DFT results

FeNi₅Al₄ (P4/mmm) by r²SCAN -> ħω_p 5.73 eV, Fermi velocity v_F (rms) 5.36 ×10⁵ m/s, λ × ρ_0 8.83 ×10⁻¹⁶ Ω m², min. plasma freq. 5.18 eV, largest intraband plasma frequency 5.98 eV, best-axis ρλ 7.88 ×10⁻¹⁶ Ω m²
NbNi₉Si₂ (P4/mmm) by r²SCAN -> ħω_p 2.19 eV, Fermi velocity v_F (rms) 2.43 ×10⁵ m/s, λ × ρ_0 26.5 ×10⁻¹⁶ Ω m², min. plasma freq. 1.12 eV, largest intraband plasma frequency 2.56 eV, best-axis ρλ 19.8 ×10⁻¹⁶ Ω m²
RhGe2 (I4/mcm) by r²SCAN -> ħω_p 5.44 eV, Fermi velocity v_F (rms) 7.22 ×10⁵ m/s, λ × ρ_0 12.9 ×10⁻¹⁶ Ω m², min. plasma freq. 4.92 eV, largest intraband plasma frequency 5.69 eV, best-axis ρλ 11.9 ×10⁻¹⁶ Ω m²
Sc3MgN (Cm) by r²SCAN -> ħω_p 1.59 eV, Fermi velocity v_F (rms) 1.66 ×10⁵ m/s, λ × ρ_0 34.7 ×10⁻¹⁶ Ω m², min. plasma freq. 0.76 eV, largest intraband plasma frequency 2.22 eV, best-axis ρλ 20.0 ×10⁻¹⁶ Ω m²
Y3MnAl3Si2 (P-62m) by r²SCAN -> ħω_p 2.08 eV, Fermi velocity v_F (rms) 2.82 ×10⁵ m/s, λ × ρ_0 33.5 ×10⁻¹⁶ Ω m², min. plasma freq. 1.96 eV, largest intraband plasma frequency 2.30 eV, best-axis ρλ 28.1 ×10⁻¹⁶ Ω m²
HfTi4Ru (C2/m) by r²SCAN -> ħω_p 2.72 eV, Fermi velocity v_F (rms) 2.47 ×10⁵ m/s, λ × ρ_0 18.7 ×10⁻¹⁶ Ω m², min. plasma freq. 2.43 eV, largest intraband plasma frequency 3.00 eV, best-axis ρλ 15.2 ×10⁻¹⁶ Ω m²
MoAl₂ (Cmcm) by r²SCAN -> ħω_p 1.89 eV, Fermi velocity v_F (rms) 2.66 ×10⁵ m/s, λ × ρ_0 39.9 ×10⁻¹⁶ Ω m², min. plasma freq. 1.69 eV, largest intraband plasma frequency 2.05 eV, best-axis ρλ 36.9 ×10⁻¹⁶ Ω m²
Sc2AgGa2 (C2/m) by r²SCAN -> ħω_p 2.87 eV, Fermi velocity v_F (rms) 3.50 ×10⁵ m/s, λ × ρ_0 22.7 ×10⁻¹⁶ Ω m², min. plasma freq. 2.14 eV, largest intraband plasma frequency 3.24 eV, best-axis ρλ 18.3 ×10⁻¹⁶ Ω m²
Cu₃V(PO₄)₄ (Pm) by r²SCAN -> ħω_p 0.74 eV, Fermi velocity v_F (rms) 1.77 ×10⁵ m/s, λ × ρ_0 173 ×10⁻¹⁶ Ω m², min. plasma freq. 0.02 eV, largest intraband plasma frequency 1.07 eV, best-axis ρλ 81.6 ×10⁻¹⁶ Ω m²
Ba2Pt4AgBi3 (P-4m2) by r²SCAN+rVV10 -> ħω_p 3.91 eV, Fermi velocity v_F (rms) 5.66 ×10⁵ m/s, λ × ρ_0 19.0 ×10⁻¹⁶ Ω m², min. plasma freq. 3.10 eV, largest intraband plasma frequency 4.26 eV, best-axis ρλ 16.2 ×10⁻¹⁶ Ω m²
La₂RhPdAs₂O₂ (P-4m2) by r²SCAN -> ħω_p 3.72 eV, Fermi velocity v_F (rms) 5.01 ×10⁵ m/s, λ × ρ_0 18.1 ×10⁻¹⁶ Ω m², min. plasma freq. 0.39 eV, largest intraband plasma frequency 4.55 eV, best-axis ρλ 12.1 ×10⁻¹⁶ Ω m²
AgRhSnS3 (Cmcm) by r²SCAN -> ħω_p 0.85 eV, Fermi velocity v_F (rms) 1.95 ×10⁵ m/s, λ × ρ_0 157 ×10⁻¹⁶ Ω m², min. plasma freq. 0.73 eV, largest intraband plasma frequency 0.95 eV, best-axis ρλ 147 ×10⁻¹⁶ Ω m²
FePtTe4 (P2/m) by r²SCAN+rVV10 -> ħω_p 2.35 eV, Fermi velocity v_F (rms) 3.57 ×10⁵ m/s, λ × ρ_0 35.9 ×10⁻¹⁶ Ω m², min. plasma freq. 2.01 eV, largest intraband plasma frequency 2.51 eV, best-axis ρλ 30.3 ×10⁻¹⁶ Ω m²
TiPd₅Cu₄ (P4/mmm) by r²SCAN -> ħω_p 3.53 eV, Fermi velocity v_F (rms) 4.09 ×10⁵ m/s, λ × ρ_0 17.2 ×10⁻¹⁶ Ω m², min. plasma freq. 3.45 eV, largest intraband plasma frequency 3.57 eV, best-axis ρλ 15.8 ×10⁻¹⁶ Ω m²
Hf4As3P (P-3m1) by r²SCAN -> ħω_p 3.04 eV, Fermi velocity v_F (rms) 5.16 ×10⁵ m/s, λ × ρ_0 30.1 ×10⁻¹⁶ Ω m², min. plasma freq. 2.29 eV, largest intraband plasma frequency 3.35 eV, best-axis ρλ 25.1 ×10⁻¹⁶ Ω m²
Y2AuGa3 (Fmmm) by r²SCAN -> ħω_p 3.76 eV, Fermi velocity v_F (rms) 5.04 ×10⁵ m/s, λ × ρ_0 18.9 ×10⁻¹⁶ Ω m², min. plasma freq. 3.01 eV, largest intraband plasma frequency 4.78 eV, best-axis ρλ 12.1 ×10⁻¹⁶ Ω m²